Crystal & Symmetry & Functional & Result \\
\hline
Nb2C & P-3m1 & r²SCAN & solar absorptance αs (flat surface) 45 %; Q_LSP (−ε′/ε″) at 633 nm 0.00; reflectivity at 633 nm 54 %; 633 nm reflectivity contrast between light polarizations 6 points; principal plasma energy ratio ħω_p,mid/ħω_p,max 0.93 \\
PdMg2Ca2 & I4/mmm & r²SCAN & solar absorptance αs (flat surface) 25 %; Q_LSP (−ε′/ε″) at 532 nm 1.28; reflectivity at 532 nm 72 %; visible light transmittance of a film 10 nm thick 37 %; 532 nm reflectivity contrast between light polarizations 4 points \\
Hg2Cu & P4/mmm & r2SCAN+rVV10 & solar absorptance αs (flat surface) 22 %; Q_LSP (−ε′/ε″) at 633 nm 0.91; reflectivity at 633 nm 72 % \\
AlInPt & F-43m & r²SCAN & solar absorptance αs (flat surface) 21 %; Q_LSP (−ε′/ε″) at 633 nm 3.60; reflectivity at 633 nm 88 %; visible light transmittance of a film 10 nm thick 60 %; 633 nm reflectivity contrast between light polarizations 0 points; principal plasma energy ratio ħω_p,mid/ħω_p,max 1 \\